Computed values

Within DFT-r2SCAN, Sr2Zn3In4Al [P-4m2] is found to have a plasma frequency of 5.06 eV, a rms Fermi velocity of 8.53 ×10⁵ m/s, a resistivity times mean free path of 17.3 ×10⁻¹⁶ Ω m², a lowest plasma frequency of 3.78 eV, a highest plasma frequency of 5.59 eV and a resistivity times mean free path along best axis of 14.8 ×10⁻¹⁶ Ω m².
Within r2SCAN+rVV10 shifted to the HSE06 gap, LiSiH6I [P1] is found to have a refractive index at 589 nm (at 27° from c) of 1.64, a refractive index at 589 nm (at 52° from a) of 1.66 and a refractive index at 589 nm (at 35° from b) of 1.68.
FeTa2S6 [Cm] was studied in r2SCAN+rVV10, where its elastic constant (C11) equals 187 GPa, its elastic constant (C12) equals 65.0 GPa, its elastic constant (C13) equals 12.2 GPa, its elastic constant (C22) equals 187 GPa, its elastic constant (C23) equals 11.0 GPa and its elastic constant (C33) equals 44.3 GPa.
Zr6IrC4 [Cmcm] was studied in DFT-r2SCAN, where its formation energy equals -1.0 eV/atom.
Yb3Pd4 [R-3] was studied in DFT-r2SCAN, where its electrons per atom (filled shells, Yb 5d) equals 1.7, its band centre from the Fermi level (filled shells, Yb 5d) equals -2.64 eV, its electrons per atom (filled shells, Yb 4f) equals 13.5, its band centre from the Fermi level (filled shells, Yb 4f) equals -0.79 eV, its electrons per atom (filled shells, Pd 4d) equals 9.3 and its band centre from the Fermi level (filled shells, Pd 4d) equals -3.00 eV.
Within DFT-r2SCAN, MgHfIr2 [P4/mmm] is found to have a states at Fermi level with spin-orbit coupling of 0.09 per eV per atom and a cohesive energy with spin-orbit coupling of 5.98 eV/atom.
Within DFT-r2SCAN, ScZr2Ag [Pmma] is found to have an absorption of a small sphere in water (400 to 700 nm) of 16 μm²/μm³ and an absorption of a small sphere in water (700 to 1350 nm) of 4.8 μm²/μm³.
Within DFT-r2SCAN, CaNi2Si [R-3m] is found to have an interband ε2 (0.5 eV) of 4.8, an interband ε2 (0.75 eV) of 2.8, an interband ε2 (1 eV) of 3.4, an interband ε2 (1.25 eV) of 7.3, an interband ε2 (1.5 eV) of 13 and an interband ε2 (2 eV) of 9.1.